1. Nb3TaCd4O14 in R-3m: r2SCAN bulk modulus B_0 168 GPa